Formula & Symmetry & Method & Remark & Energy of mixing from ScCuSe2 and ScAgSe2 in the P-3m1 structure [meV/atom] \\
\hline
Sc3Cu2AgSe6 & P-31m & LDA & doubtful: it includes the strain energy of another functional's geometry & 17.35 \\